Computed values

VCrS<sub>3</sub> [P2<sub>1</sub>/m] | r2SCAN | magnetic moment: 0.00 μB/atom
Ti7Ta2Sn2C6As2 [P2/m] | r2SCAN | magnetic moment: 0.00 μB/atom
GdW17S36 [P-6m2] | r2SCAN+rVV10 | magnetic moment: 0.00 μB/atom
BeCaO<sub>2</sub> [I-42d] | r2SCAN | magnetic moment: 0.00 μB/atom